lithium hexafluorohafnate (Li₂HfF₆) (P-31m)
functional: r2SCAN meta-GGA
ε∞: 2.23
lowest Γ-point optical vibrational wavenumber: 157 cm-1
wavenumber of the highest vibrational mode at the Brillouin zone center with TO–LO splitting: 607 cm-1

RbAgCrO₄ (Cmcm)
functional: r²SCAN+rVV10
density ρ: 4.63 g/cm^3
decomposition energy (negative if stable): 38 meV atom⁻¹
energy of cohesion: 4.39 eV/atom

LiPSe₂ (Pc)
functional: r²SCAN, averaged at 300 K
average effective mass of holes: 0.73 mₑ

Pt₂Al (Pnma)
functional: r²SCAN+rVV10
planar-surface αs: 40 %
plasmonic quality factor −ε1/ε2 at 633 nm: 0.17
R(633 nm): 60 %
light transmittance τv of a layer of thickness 10 nm under daylight illumination: 23 %
variation of reflectance R with polarisation at 633 nm: 14 points
average interband ε2 from 800 to 2500 nm: 38.5

zirconium chloride (ZrCl₄) (P2/c)
functional: r²SCAN+rVV10
density ρ: 2.85 g/cm^3
decomposition energy (negative if stable): -436 meV atom⁻¹
energy of cohesion: 4.41 eV/atom
experimental value: density = 2.8 g/cm³ (298 K), cohesive energy = 4.28 eV per atom (heats of formation)

ScNbC₂ (R-3m)
functional: r2SCAN meta-GGA
planar-surface αs: 50 %
plasmonic quality factor −ε1/ε2 at 633 nm: 0.00
R(633 nm): 48 %
light transmittance τv of a layer of thickness 10 nm under daylight illumination: 29 %
variation of reflectance R with polarisation at 633 nm: 6 points
middle principal plasma frequency normalised by the highest: 1

rock-salt ytterbium(II) selenide
functional: PBEsol, quasi-harmonic to first order
mean linear thermal expansivity at 300 K calculated with the PBEsol functional: 14.7 10⁻⁶/K
average linear thermal expansion coefficient from 300 to 1000 K calculated with PBEsol: 15.0 10⁻⁶/K
mode-averaged Grüneisen parameter at 300 K calculated with the PBEsol functional: 1.49
PBEsol thermal pressure coefficient at 300 K: 2.58 MPa/K

KPt₂In₆Ga₃ (P6/mmm)
functional: r2SCAN meta-GGA
formation energy per atom: -0.42 eV/atom

Nb₂FeH₂ (I4/mmm)
functional: r2SCAN meta-GGA
density ρ: 7.57 g/cm^3
decomposition energy (negative if stable): 89 meV atom⁻¹
energy of cohesion: 4.58 eV/atom
density of states at the Fermi level: 0.46 per eV per atom

CaBr2Cl4 (P2/m)
functional: r2SCAN meta-GGA
density ρ: 2.70 g/cm^3
decomposition energy (negative if stable): 72 meV atom⁻¹
energy of cohesion: 2.57 eV/atom

Ba5Ga5Sn (P-6m2)
functional: r2SCAN meta-GGA
formation energy per atom: -0.60 eV/atom

ZnBe₄Se₅ (I-4m2), temperature: 300, bands: hse06, carriers: holes, doping: 19
functional: strained cells' levels (r²SCAN, without spin-orbit coupling)
hole deformation potential Ξh: 3.1 eV

ScBeB₄ (Cmmm)
functional: r2SCAN meta-GGA
average volume per atom: 8.5 Å³/atom

NaCl-type yttrium monoselenide
functional: PBEsol with the coupling to phonons
Sommerfeld constant γ: 4.11 mJ/(mol K²)

CaTaO3(OH) (Cm)
functional: r²SCAN+rVV10
net magnetization: 0.00 Bohr magnetons per atom

magnesium germanium nitride (MgGeN₂) (I-42d)
functional: r2SCAN meta-GGA
formation energy per atom: -0.71 eV/atom